DFT results

Q: What does r2SCAN+U+rVV10 give for KMoOCl4 in P21/c?
A: The enthalpy of formation is -1.6 eV atom⁻¹.